Simulation summary

r2SCAN+rVV10 gives KH2SCl (Pmma) a principal EFG component V_zz at the K site of 1.88 ×10²¹ V/m², a K quadrupolar asymmetry parameter η_Q of 0.18, a K NQCC (absolute value) of 2.74 MHz, a highest zero-field quadrupole resonance frequency of the K nuclei of 1.38 MHz, a principal EFG component V_zz at the H site of 1.90 ×10²¹ V/m² and a H quadrupolar asymmetry parameter η_Q of 0.15.
r2SCAN+rVV10 predicts that rocksalt BiGd has a mean atomic volume of 32 Å^3/atom.
r2SCAN+rVV10 predicts that BiGeS₃Tl (P2₁/m) has a mean atomic volume of 26 Å^3/atom.
r2SCAN+rVV10 predicts that BFO (Cm) has a mean atomic volume of 11 Å^3/atom.
r²SCAN predicts that TlIn3F10 (Pmma) has a K/μ of 1.87, a longitudinal sound velocity v_L of 3.77 km/s, a shear wave velocity of 2.10 km/s, a Debye velocity of 2.34 km/s, a characteristic Debye temperature Θ of 284 K and a κ_min of 0.74 W/mK.
r²SCAN gives C₂NbV₃ (Imma) a principal EFG component V_zz at the Nb site of 11.3 ×10²¹ V/m², a Nb quadrupolar asymmetry parameter η_Q of 0.94, a Nb NQCC (absolute value) of 87.7 MHz and a highest zero-field quadrupole resonance frequency of the Nb nuclei of 13.5 MHz.
r2SCAN+rVV10 predicts that AgAuGa₂Te₄ (I4̄) has a rigidity modulus of 19.1 GPa, a Young's modulus E of 51.3 GPa, a Poisson's ratio σ of 0.34, a theoretical density of 6.65 g/cc, a bulk modulus B of 53.3 GPa and a universal elastic anisotropy index of 0.81.
r²SCAN gives InTa₂Ti₂ (I4/mmm) a principal EFG component V_zz at the Ti site of -0.18 ×10²¹ V/m², a Ti quadrupolar asymmetry parameter η_Q of 0.00, a Ti NQCC (absolute value) of 1.06 MHz, a highest zero-field quadrupole resonance frequency of the Ti nuclei of 0.227 MHz, a principal EFG component V_zz at the Ta site of 13.9 ×10²¹ V/m² and a Ta quadrupolar asymmetry parameter η_Q of 0.00.
r²SCAN predicts that BiCuS₃ (Pnma) has a calculated E_g of 0.5 eV.
r²SCAN predicts that CaY₂Zn₆ (P6/mmm) has a bulk elastic modulus of 64 GPa.
r²SCAN gives Ti13Nb3 (Amm2) a magnetization of 0.047 T and a P(E_F) of 7 %.
HSE06 predicts that CaCeCl₈Li₂ (P1̄) has a calculated E_g of 2.8 eV.
r²SCAN gives Ba₂HfO₄ (Pbam) a pressure coefficient of the band gap dE_g/dP of 3.1 meV/GPa, a calculated band-gap deformation potential dE_g/d ln V of -0.33 eV, a calculated derivative of the smallest direct gap with respect to ln V of -1.25 eV and a bulk modulus B of 106 GPa.
r2SCAN+rVV10 gives Fr₂Pa₂S₅ (Cmce) an opposite-spin valence band edge below the VBM of 1.68 eV and an energy of the other spin channel's band edge above the conduction band minimum of 0.00 eV.
GW (G₀W₀@r2SCAN) gives BaC₂ (C2/c) a calculated smallest direct gap of 4.39 eV, a Z factor at the valence band edge of 0.77, a quasiparticle weight at the conduction band minimum of 0.83, a calculated E_g^SOC of 4.28 eV and a calculated min. direct gap (incl. SOC) of 4.39 eV.
r²SCAN predicts that MnRh₄Sn₃Sr₂ (P4̄m2) has a Mn NQCC (absolute value) of 18.7 MHz and a highest zero-field quadrupole resonance frequency of the Mn nuclei of 5.62 MHz.